r2SCAN ΔSCF predicts that a Zn atom (neighbours O at 1.94, 2.03, 2.08, 2.11 and 2.16 Å; nearest metal Zn at 2.68 Å; 2.79 Å from the defect) at interstitial H (charge +1; as a hydroxyl; nearest metals Zn at 2.2 Å, In at 2.5 Å, In at 2.7 Å, Zn at 2.8 Å and Zn at 2.9 Å) in a-In-Zn-O (cation ratio In:Zn = 1:2) (remark: not checked against measurements; a learned potential made the glass; without the cell's charged background, about 0.2 eV higher per unit of positive charge) has a zinc 2p core-level binding energy minus its mean value in the film without defects of -0.02 eV.